Compound  System  Functional  Remark  Initial-state ΔBE(O 1s) vs. the O mean in the defect-free film [eV]  Initial-state ΔBE(O 1s) vs. the same atom without the defect [eV]
non-crystalline InGaZnO4  O atom (bonded to 1 In and 2 Ga; 2.65 Å from the defect) at an O vacancy (charge 0; the missing O was bonded to 2 In, 1 Ga and 1 Zn; nearest metals In at 1.8 Å, Zn at 1.9 Å, Ga at 2.2 Å, In at 2.7 Å and Zn at 3.2 Å)  r²SCAN  not checked against measurements; a learned potential made the glass; with the core hole its sign may differ  -0.57  -0.01